Simulation summary

| formula | theory | remark | formation energy [eV] |
|---|---|---|---|
| single Nb dopant in HfO2 at a relative chemical potential Δμ(O) of −4.5 eV | VASP (PBEsol, Makov-Payne) | Fermi level 2 eV below the conduction edge | 0.0896 |